Calculated properties

At the r2SCAN level, cadmium replacing aluminum (CdAl) (next to 6 Ca and 3 Mg) in AlMgCa (No. 189) (site fraction 1/9) shows a mean distance from the doped site to its 9 nearest neighbours of 3.193 Å and a change in volume per atom of 1.172 %. According to r2SCAN, Au substituting for Ir (next to 3 In and 6 Y) in Y3Ir2In4 (P-6) (16.7% Au) has a mean distance from the doped site to its 9 nearest neighbours of 2.997 Å and a change in volume per atom of 0.975 %. According to r²SCAN+rVV10, arsenic replacing tellurium (AsTe) (9-fold site) in SnWS2Te2 (No. 8) (site fraction 1/12) has a mean distance from the doped site to its 9 nearest neighbours of 3.124 Å. According to r2SCAN, scandium replacing barium (ScBa) in K2NiF4-type ZrBa2O4 (site fraction 1/10) has a mean distance from the doped site to its 9 nearest neighbours of 2.733 Å and a change in volume per atom of -2.073 %. According to r2SCAN, cadmium replacing gold (CdAu) (9-fold site) in Zn6Au4Sr (No. 187) (25% Cd doping) has a mean distance from the doped site to its 9 nearest neighbours of 2.708 Å and a change in volume per atom of 2.274 %. According to r2SCAN, Ir substituting for Co (next to 3 Ga and 6 Zr) in Zr3Co2Ga4 (P-6) (1 in 6) has a mean distance from the doped site to its 9 nearest neighbours of 2.705 Å and a change in volume per atom of 1.485 %. According to r2SCAN, Y substituting for Ba in Ba2SrTeO6 (R-3) (1 in 8) (remark: doubtful: the result may have an error that comes from the set-up or the analysis) has a mean distance from the doped site to its 9 nearest neighbours of 2.720 Å. At the r2SCAN level, Y substituting for Ba (9-fold site) in Ba3Hf2O7 (I4/mmm) (1 in 6) (remark: doubtful: the result may have an error that comes from the set-up or the analysis) shows a mean distance from the doped site to its 9 nearest neighbours of 2.748 Å.